Computed values

gallium aluminum antimonide (Ga2Al3Sb5) (I-4m2, tetragonal), (100) facet, 4.3 Å thin film
functional: r2SCAN
E_vac − E_CBM: 3.7 eV

Ca2MgSbBi (Cmc21, orthorhombic), (010) facet, 8.7 Å thin film
functional: TASK
E_vac − E_CBM: 1.8 eV

barium thallium antimonide (BaTlSb) (P63mc, hexagonal), (10-10) facet, 8.4 Å thin film
functional: HISS
E_vac − E_CBM: 2.8 eV

Sr3SeTe2 (Immm, orthorhombic), (010) facet, 13.0 Å thin film
functional: PBEsol
E_vac − E_CBM: 2.7 eV

In3Ga2P4Sb (R3m), (11-20) surface, 8.2 Å film
functional: r2SCAN
E_vac − E_CBM: 3.9 eV

titanium tin oxide (Ti2SnO6) (P-31m, trigonal), (10-11) facet, 12.4 Å thin film
functional: HISS+SOC
E_vac − E_CBM: 4.4 eV

lithium barium gallium phosphide (LiBaGaP2) (C2/m, monoclinic), (100) facet, 16.2 Å thin film
functional: r2SCAN+D3(BJ)-ATM
E_vac − E_CBM: 2.6 eV

YFBr2 (P63/mmc, hexagonal), 2D form, thickness of 3 layers
functional: HSE12s
E_vac − E_CBM: 3.2 eV

magnesium cadmium zinc telluride (MgCdZn2Te4) (R3m, rhombohedral), (11-20) facet, 11.0 Å thin film
functional: r2SCAN+D3(BJ)-ATM
E_vac − E_CBM: 3.4 eV

zirconium titanium oxide (Zr3TiO8) (Cmmm, orthorhombic), (010) facet, 10.2 Å thin film
functional: SG4
E_vac − E_CBM: 4.8 eV

LiGaO2 (lithium gallate) (I-42d, tetragonal), (110) facet, 4.7 Å thin film
functional: r2SCAN
E_vac − E_CBM: 3.0 eV

Mg3Zn3S5Se (Cm, monoclinic), (010) facet, 5.9 Å thin film
functional: HSE12
E_vac − E_CBM: 2.8 eV

Rb5H3Cl2 (C2/m), (010) surface, 4.3 Å film
functional: HSE06
remark: doubtful: the cells may differ in a second way, such as a distortion that only some of them made, so their differences needn't come from the stated change
E_vac − E_CBM: 0.7 eV

BaPbF6 (barium hexafluoroplumbate) (R-3, rhombohedral), (11-20) facet, 7.4 Å thin film
functional: PBEsol+D3(BJ)
E_vac − E_CBM: 5.8 eV

HfZrS2Se2, tellurium-for-sulfur substitution (next to 2 Hf and 1 Zr) in a sheet, 1 of 12 replaced
functional: HISS+SOC
remark: doubtful
E_vac − E_CBM: 4.9 eV

Ba3SiI2 (Fddd, orthorhombic), (010) facet, 3.5 Å thin film
functional: HSE06
E_vac − E_CBM: 1.9 eV

CaS2O6, scandium-for-calcium substitution in a sheet, 1 of 4 replaced
functional: HISS
E_vac − E_CBM: 1.8 eV

SrMgGe (Pnma), (001) surface, 4.2 Å film
functional: PBEsol
E_vac − E_CBM: 2.1 eV

sodium magnesium copper fluoride (NaMgCuF6) (P312, trigonal), (11-20) facet, 7.7 Å thin film
functional: r2SCAN
remark: doubtful: the run may have ended in a false, metastable or unconverged electronic or spin state
E_vac − E_CBM: 7.6 eV

RbLiGeF6 (P312, trigonal), (11-20) facet, 10.4 Å thin film
functional: r2SCAN
E_vac − E_CBM: 3.0 eV

RbO3 (P21/c), (001) surface, 3.7 Å film
functional: r2SCAN
E_vac − E_CBM: 3.9 eV

AsP5, neutral phosphorus antisite on the arsenic site in a sheet, cell size N_atoms = 30
functional: BEEF-vdW
remark: doubtful
E_vac − E_CBM: 4.4 eV

MgCd3SeTe3 (P3m1, trigonal), (11-20) facet, 11.3 Å thin film
functional: HISS
E_vac − E_CBM: 3.6 eV

strontium titanium nitride (SrTiN2), (100) slab, ca. 10 Å thick, outermost titanium exchanged for germanium
functional: r2SCAN
E_vac − E_CBM: 3.0 eV